Computed values

According to r²SCAN, high-pressure δ-V2O5 has an ε_s of 92.6. Experiment gives V2O5 (Pmmn) a static permittivity of 14.
At the r²SCAN level, CaN6 [C2/m] shows a ρ_calc of 1.93 g/cm^3, an E_compound − E_competing phases of 130 meV atom⁻¹ and a cohesive energy (E_coh) of 4.55 eV atom⁻¹. In experiments on CaN6 (Fddd), the density is 2.2 g/cm³.
According to r²SCAN, Ni2Zn3 [P4132] has a volume per atom of 12.3 Å³/atom.
At the r²SCAN level, Pb2PoSe [R-3m] shows a total magnetic moment per atom of 0.00 μB/atom.
According to r2SCAN+rVV10 with independent particles and HSE06's gap, Ag3I2Cl [Imm2] has an independent-particle electronic dielectric constant of 4.37, a polarization-dependent absorption edge shift of 0.05 eV, a theoretical maximum solar cell efficiency for a film 500 nm thick of 12.1 % and an absorption coefficient at 589 nm of 0.00 per μm.
According to HSE06, Ba2PoO4 [I4/mmm] has an E_form of -1.99 eV atom⁻¹.
According to PBEsol, CaZrTa2N4 [P-3m1] has an E_form of -1.52 eV atom⁻¹.
According to r2SCAN+rVV10, Na4PtH4 [I4/m] has a ρ_calc of 3.78 g/cm^3, an E_compound − E_competing phases of 77 meV atom⁻¹, a cohesive energy (E_coh) of 2.48 eV atom⁻¹ and a DOS at E_F of 0.16 per eV per atom.